Simulation summary

Ca2IrPt3Ga4 (space group P-4m2) was studied in r2SCAN, where its electric field gradient V$_{zz}$ at Ca equals 0.72 ×10²¹ V/m², its quadrupole asymmetry parameter for calcium equals 0.58, its Ca quadrupolar coupling constant C$_Q$ (absolute value) equals 0.711 MHz and its highest ν$_{NQR}$(Ca) equals 0.147 MHz.
Within r2SCAN+rVV10, C9H6F3NOS (space group P21) is found to have an electric field gradient V$_{zz}$ at O of 17.3 ×10²¹ V/m², a quadrupole asymmetry parameter for oxygen of 0.86, an O quadrupolar coupling constant C$_Q$ (absolute value) of 10.7 MHz, a highest ν$_{NQR}$(O) of 2.89 MHz, an electric field gradient V$_{zz}$ at N of -6.94 ×10²¹ V/m² and a quadrupole asymmetry parameter for nitrogen of 0.08.
C10H8Cl4N2Zn (space group P-1) was studied in r2SCAN+rVV10, where its electric field gradient V$_{zz}$ at Zn equals -2.17 ×10²¹ V/m², its quadrupole asymmetry parameter for zinc equals 0.73, its Zn quadrupolar coupling constant C$_Q$ (absolute value) equals 6.39 MHz and its highest ν$_{NQR}$(Zn) equals 1.77 MHz.
Within r2SCAN, Cs2TiO2S (space group Cmcm) is found to have an electric field gradient V$_{zz}$ at S of -3.02 ×10²¹ V/m², a quadrupole asymmetry parameter for sulfur of 0.96, a S quadrupolar coupling constant C$_Q$ (absolute value) of 5.07 MHz and a highest ν$_{NQR}$(S) of 2.90 MHz.